Calculated properties

Crystal, Space group, Case, Theory, Remark, E_form [eV per atom]
Ba4SiGe7, R3, -, DFT-HSE06, -, -0.5
Zn3Ta2O8, C2/c, -, DFT (LDA), doubtful: it includes the strain energy of another functional's geometry, -2.5
MgCd2ZnO4, Cmmm, -, MACE-MPA-0 (machine-learned potential), -, -1.5
Y8CoAu2, C2/m, -, PET-OMat-S (machine-learned potential), -, -0.4
NbMo4SSe9, Cm, "sheet, 1 layer", r2SCAN+D3(BJ), -, -0.7
Ti2ZnAl, P4/mmm, -, DFT-PBEsol, -, -0.3
WSnS2Te2, Cm, "2D form, 1 layer", optB88-vdW, doubtful: it includes the strain energy of another functional's geometry, 0.0
Cd3SnPb2As3Sb3, Cm, -, DFT-PBEsol, -, 0.1
Sr2Pb4I11Br, Pm, -, PET-OMat-S (machine-learned potential), doubtful: it includes the strain energy of another functional's geometry, -1.2
SrCaNH, Imma, -, DFT-HSE06, -, -0.7
Mn3Fe6Co2Ni4, P-1, -, DFT-r2SCAN, doubtful, 0.1
Ru4Ni, Immm, -, SOGGA, doubtful: it includes the strain energy of another functional's geometry, 0.1
Ag2GeSTe2, Cmc21, -, DFT (LDA), doubtful: it includes the strain energy of another functional's geometry, 0.0
SrLa2, P-3m1, -, DFT-r2SCAN, -, 0.1
In3Al3S2Te4, Cm, -, rev-vdW-DF2, -, -0.4
tantalum(II) oxide, Pm-3m, -, SevenNet-l3i5 (machine-learned potential), -, -2.0
Ba2HfS2Se2, I4/mmm, -, DFT-r2SCAN, -, -2.2
HgIn2PbBr4, C2/m, -, MS2, doubtful: it includes the strain energy of another functional's geometry, -0.7
Sr2SnO4, P42/ncm, -, r2SCAN+D3(BJ)-ATM, -, -2.7
HfTi3S8, R-3m, -, DFT-PBEsol, -, -1.4
La2Co3Ir, R-3m, -, r2SCAN+rVV10, -, -0.1
KAlC2O6, R-3, -, DFT (LDA), doubtful: it includes the strain energy of another functional's geometry, -2.2
Pt2Ni3Cu2Al7, Amm2, -, DFT-r2SCAN, doubtful: it includes the strain energy of another functional's geometry, -0.7
Ta2CrS5Se, Cm, "2D form, 1 layer", r2SCAN+D3(BJ), -, -1.0